Formula & Method & Energy from the start [eV] \\
\hline
Si: the Si(001) surface with 1 Cl and 2 H added, structure c50530 & PBEsol & -5.93 \\